## zinc-blende carborundum, cobalt-for-carbon substitution, q = +1, off-site relaxation to a geometry resembling Co_i + neighboring vacancy
PBEsol results
remark: from a small supercell, whose images affect the defect strongly
length of each of the 3 shortest Co–C contacts, counting neighbors of Co and of its unrelaxed position: 2.11 Å
length of each of the 3 shortest Co–Si contacts, counting neighbors of Co and of its unrelaxed position: 2.11 Å
length of the 4th to 6th shortest Co···Si contacts among Si atoms neighboring Co or its site before relaxation: 2.50 Å
cobalt–silicon separation for the 7th closest Si in the combined coordination environment of Co and its unrelaxed site: 3.41 Å